First-principles data

Ca2RaAs2 (11-20) in P-3m1, #164, film thickness 12.2 Å by r²SCAN -> electron affinity 2.41 eV
MoO2Cl2, free-standing 2D crystal by GGA-PBEsol -> electron affinity 5.88 eV
Pb3MgS4 (11-20) in R-3m, #166, film thickness 8.1 Å by GGA-PBEsol -> electron affinity 3.25 eV
K2AgAuS2 in C2/m, (010) surface, 9.5 Å film by GGA-PBEsol -> electron affinity 2.47 eV
SbSeCl in P2_1/m, #11, free-standing 2D crystal, 1-layer-thick film by HSE06+D3(BJ) -> electron affinity 4.75 eV
HgCdMgS3 (010) in Imm2, #44, film thickness 10.3 Å by HSE -> electron affinity 4.05 eV
Cs2GeBr6 in Fm-3m, (110) surface, 15.1 Å film by BLYP+D3(BJ) -> electron affinity 4.90 eV
PtSn2S6, free-standing 2D crystal by HSE -> electron affinity 4.56 eV
AlP (001) in P4_2/mnm, #136, film thickness 11.7 Å by WC -> electron affinity 3.83 eV
MgZn5Se4Te2 in P31m, (10-10) surface, 18.5 Å film by HISS -> electron affinity 3.41 eV
SrCaAuN in Cmcm, (110) surface, 10.8 Å film by GGA-PBEsol -> electron affinity 2.39 eV
AlTaN2 (11-20) in P3m1, #156, film thickness 9.3 Å by r²SCAN -> electron affinity 3.23 eV
SbS2, Te substituting for S (next to 1 Sb) in a sheet, 1 in 20 by r2SCAN+D4 (remark: doubtful) -> electron affinity 3.44 eV
K3Cl2I in P-3m1, (11-20) surface, 11.4 Å film by HLE16 -> electron affinity 1.56 eV
TiIn2F6 (010) in C2/m, #12, film thickness 3.8 Å by HSE -> electron affinity 3.55 eV
ordered Cd0.2Hg0.8Te (100) in Imm2, #44, film thickness 9.2 Å by HSE (remark: doubtful: the cells may differ in a second way, such as a distortion that only some of them made, so their differences needn't come from the stated change) -> electron affinity 4.01 eV
HgCd2SeTe2 (010) in Cm, #8, film thickness 4.5 Å by HSE -> electron affinity 3.40 eV
ZnSr2Sb2 (100) in Cmc2_1, #36, film thickness 9.2 Å by HSE -> electron affinity 2.88 eV
MoRb2O2S2 (001) in C2/c, #15, film thickness 4.2 Å by sX-LDA -> electron affinity 2.87 eV
AcOCl (100) in P4/nmm, #129, film thickness 6.3 Å by GGA-PBEsol -> electron affinity 1.46 eV
ordered Ga0.5In0.5As (110) in Pmc2_1, #26, film thickness 10.7 Å by GGA-PBEsol -> electron affinity 4.16 eV
ZnBeS2 (100) in Pna2_1, #33, film thickness 12.4 Å by r²SCAN -> electron affinity 2.76 eV
PdTi2S6 in P-1, #2, free-standing 2D crystal, 2L by HSE12 -> electron affinity 5.00 eV
FeBaTeO6 (11-20) in P312, #149, film thickness 10.2 Å by r²SCAN -> electron affinity 5.67 eV